First-principles data

Task: estimate the Eliashberg theory (on r2SCAN's linear response, with PBEsol's spin-orbit correction) result for Cu3TeSe2 [Imm2] (spin-orbit: if heavy).
Answer: coherence length ξ of the defect-free superconductor from r2SCAN, with any correction for spin-orbit interaction 342 nm, r2SCAN pairing gap variation over the Fermi surface, with spin-orbit correction if any 30 % and λ⟨ω²⟩ (r2SCAN, with any SOC correction) 103 meV²